Q: What does HSE06+D3(BJ) give for a sheet of Ta2W2S7Se [Cm] (2 layers) (remark: doubtful)?
A: The electron affinity (EA) is 5.7 eV.

Task: estimate the DFT-PBEsol result for GaAl3N2P2(010) surface [Cm] (8.6 Å film).
Answer: electron affinity (EA) 4.0 eV

Q: What does DFT-PBEsol give for a (10-11)-oriented surface of Ca3N2 (calcium nitride) [P-3m1] (17.8 Å film)?
A: The electron affinity (EA) is 1.5 eV.

Task: estimate the DFT-r2SCAN result for SnSeTe(110) surface [C2/m] (3.8 Å film).
Answer: electron affinity (EA) 4.6 eV

Q: What does DFT-r2SCAN give for CsNa2TaS4(100) surface [I-42m] (10.8 Å film)?
A: The electron affinity (EA) is 3.2 eV.

Q: What does DFT-r2SCAN give for BaAgBiTe3(010) surface [P21/m] (6.8 Å film)?
A: The electron affinity (EA) is 3.6 eV.

Task: estimate the DFT (LDA) result for YH2Cl(11-20) surface [P6/mmm] (15.2 Å film).
Answer: electron affinity (EA) 4.0 eV

Q: What does HSE06+D3 give for an isolated sheet of MgPbBr4 [P2/m] (1 layer)?
A: The electron affinity (EA) is 3.3 eV.